According to DFT (r2SCAN), tetragonal Cs₃Sr₂Cl₇ (space group I4/mmm, no. 139) has a formation energy from the elements of -2.6 eV per atom. According to DFT (r2SCAN), tetragonal MgAl₂SiN₄ (space group I-4, no. 82) has a formation energy from the elements of -1.4 eV per atom. At the DFT (r2SCAN) level, hexagonal La₂CdAl₃ (space group P6₃/mmc, no. 194) shows a formation energy from the elements of -0.5 eV per atom. According to r²SCAN+rVV10, trigonal Cs₃KBeSe₃ (space group P31c, no. 159) has a formation energy from the elements of -1.3 eV per atom. According to DFT (r2SCAN), orthorhombic KAuTe (space group Cmcm, no. 63) has a formation energy from the elements of -0.8 eV per atom. According to r²SCAN+rVV10, UNBr (space group Cmme) has a formation energy from the elements of -1.8 eV per atom. At the r²SCAN+rVV10 level, BaZnAsF (space group P4/nmm) shows a formation energy from the elements of -2.1 eV per atom. At the r²SCAN+rVV10 level, orthorhombic CsTcCl₅ (space group Pmmn, no. 59) shows a formation energy from the elements of -1.4 eV per atom. According to DFT (r2SCAN), BaSrNp2O6 (space group Cmmm) has a formation energy from the elements of -3.4 eV per atom. At the DFT (r2SCAN) level, tetragonal AuReO₄ (space group I4₁/a, no. 88) shows a formation energy from the elements of -1.1 eV per atom. According to DFT (r2SCAN), tetragonal CoAg₈O (space group P4/nmm, no. 129) has a formation energy from the elements of -0.2 eV per atom. According to DFT (r2SCAN), tetragonal NaLiMgSn (space group P4/nmm, no. 129) (without spin polarization) has a formation energy from the elements of -0.3 eV per atom.